Calculated properties

BiCdVO5 (space group Pna21)
functional: r²SCAN shifted to the HSE06 gap
refractive index extrapolated to infinite wavelength: 2.17
optical dielectric constant: 4.69
n at 589 nm: 2.24
long-wavelength birefringence: 0.018
birefringence Δn at 589 nm: 0.016
Abbe number: 21

CuLaSrO4 (space group I4mm)
functional: DFT (r2SCAN)
avg. Bader vol. (Sr): 15.7 Å^3
avg. Bader vol. (La): 18.0 Å^3
avg. Bader vol. (Cu): 7.3 Å^3
avg. Bader vol. (O): 12.7 Å^3

Au8Ag3Sr3 (space group Immm)
functional: DFT (r2SCAN)
colour parameter L*: 82
a* (CIELAB colour): 2
yellowness (b*): 11
C* value in CIELAB color space: 12

Mg2Ba2Sb2O (space group P63/mmc)
functional: r²SCAN+rVV10
mean atomic volume: 28.3 Å^3/atom

Bi2Rh2TaSc (space group Pmn21)
functional: r²SCAN shifted to the HSE06 gap
na(589 nm): 5.41
refractive index n along [010] at λ = 589 nm: 5.44
refractive index along the c axis at 589 nm: 5.35

HfMnCo2Ir2Al2 (space group P-4m2)
functional: DFT (r2SCAN)
net magnetization: 0.53 T
DOS spin polarization at EF: 77 %

Al2InAg9 (space group P4/mmm)
functional: DFT (r2SCAN)
B0: 103 GPa

Rh4Sr3Sb4 (space group Immm)
functional: DFT (r2SCAN)
hyperbolic window width: 0.00 eV
average imaginary part of the interband relative permittivity (800–2500 nm): 28